According to DD-PBE0 on HSE06 geometries, a gallium dopant on a tin site in tetragonal rutile tin dioxide (charge 0, spin 1/2, about C2v symmetry, nucleus: Sn with 6 O at 2.05 to 2.09 Å, 3.72 Å from the atom with the most spin, mean of 2 alike) (remark: the isotropic part lacks core polarization) has a ¹¹⁹Sn isotropic hyperfine parameter of 15.7 MHz and an A_dip(¹¹⁹Sn) (A∥ = A_iso + 2A_dip) of -0.43 MHz.